First-principles data

1. amorphous In-Ga-Zn oxide (In:Ga:Zn = 1:3:6), Zn atom (bonded to 4 O; 3.51 Å from the defect) at interstitial H (charge +1; as a hydroxyl; nearest metals Ga at 2.4 Å, Ga at 2.5 Å, Zn at 2.8 Å, In at 3.4 Å and Zn at 3.5 Å): LAK on r2SCAN geometries (remark: such values missed their lab check; a learned potential made the glass) QCC C_Q for Zn-67 13.0 MHz
2. amorphous oxide with a metal composition of In:Ga:Zn = 1:2:1, Zn atom (bonded to 4 O; 2.87 Å from the defect) at interstitial H (charge +1; as a hydroxyl; nearest metals In at 2.6 Å, Zn at 2.7 Å, In at 2.8 Å, Zn at 2.9 Å and In at 3.0 Å): r²SCAN (remark: such values missed their lab check; a learned potential made the glass; the sign means little, as η is near 1) QCC C_Q for Zn-67 15.0 MHz, quadrupolar asymmetry parameter ηQ 0.99
3. Ga-Zn-O in the amorphous phase (Ga:Zn at. ratio 1:2), Zn atom (bonded to 5 O at 1.95 to 2.27 Å), pristine, quenched model 3: r²SCAN (remark: such values missed their lab check; a learned potential made the glass) QCC C_Q for Zn-67 21.1 MHz, quadrupolar asymmetry parameter ηQ 0.49
4. In-Zn-O in the amorphous phase (In:Zn at. ratio 2:1), Zn atom (bonded to 5 O at 1.91 to 2.36 Å), pristine, quenched model 8: r²SCAN (remark: such values missed their lab check; a learned potential made the glass) QCC C_Q for Zn-67 -22.7 MHz, quadrupolar asymmetry parameter ηQ 0.25
5. amorphous In-Zn oxide (In:Zn = 1:3), Zn atom (bonded to 4 O at 1.95 to 1.97 Å), defect-free, quenched sample 6: HSE06 on r2SCAN geometries (remark: such values missed their lab check; a learned potential made the glass) QCC C_Q for Zn-67 10.8 MHz
6. Ga-Zn-O in the amorphous phase (Ga:Zn at. ratio 1:1), Zn atom (bonded to 4 O; 3.88 Å from the defect) at an O vacancy with one H 2.2 Å away (charge -1; as H on metal; the missing O was bonded to 1 Ga and 3 Zn; the metals nearest to the vacant site are Zn at 1.5 Å, Zn at 1.9 Å, Zn at 2.1 Å, Ga at 2.3 Å and Ga at 3.4 Å): LAK on r2SCAN geometries (remark: such values missed their lab check; a learned potential made the glass; the structure isn't a minimum in HSE06; metals trap two of the electrons) QCC C_Q for Zn-67 14.5 MHz
7. amorphous In-Ga-Zn oxide (In:Ga:Zn = 5:1:6), Zn atom (with a share of the trapped electrons; neighbours O at 1.97, 2.01 and 2.16 Å; nearest metal In at 2.71 Å; 1.57 Å from the defect) at an O vacancy (charge 0; the missing O was bonded to 3 In and 1 Zn; nearest metals Zn at 1.6 Å, In at 2.1 Å, In at 2.3 Å, In at 2.8 Å and In at 2.9 Å): LAK on r2SCAN geometries (remark: such values missed their lab check; a learned potential made the glass) QCC C_Q for Zn-67 20.1 MHz, quadrupolar asymmetry parameter ηQ 0.72
8. Ga-Zn-O in the amorphous phase (Ga:Zn at. ratio 5:1), Zn atom (with a share of the trapped electrons; neighbours O at 2.00, 2.08 and 2.18 Å; nearest metal Ga at 2.51 Å; 2.6 Å from the defect) at interstitial H (charge -1; as a hydroxyl; nearest metals Ga at 2.4 Å, Ga at 2.6 Å, Zn at 2.6 Å, Ga at 2.7 Å and Zn at 2.9 Å): HSE06 on r2SCAN geometries (remark: such values missed their lab check; a learned potential made the glass; metals trap two of the electrons; includes a lasting rearrangement of the glass) QCC C_Q for Zn-67 -23.6 MHz, quadrupolar asymmetry parameter ηQ 0.74